Q: What does r²SCAN+SOC give for Si at the Pt position (SiPt) in NiAs-type SnPt in P6$_3$/mmc, No. 194 (1 in every 16 substituted)?
A: The DOS within ~0.4 eV of E$_F$ is 0.392 states/eV per atom.

Task: estimate the HSE06 result for AgPt$_3$La$_4$ in Pmm2, No. 25.
Answer: DOS within ~0.4 eV of E$_F$ 0.646 states/eV per atom

Q: What does r2SCAN give for Ag at the Mg position (AgMg) (site 1 of 2) in Au$_4$HfMg$_3$ in P4/mmm, No. 123 (1 in every 12 substituted)?
A: The DOS within ~0.4 eV of E$_F$ is 0.438 states/eV per atom.

Task: estimate the OFR2 result for a neutral Y-on-Al antisite (YAl) in Al$_4$Nb$_2$Y in I4/mmm, No. 139 (supercell size: 28 atoms) (remark: doubtful: the average over energy may be far from the value at the Fermi level itself, and can even change the other way).
Answer: DOS within ~0.4 eV of E$_F$ 0.591 states/eV per atom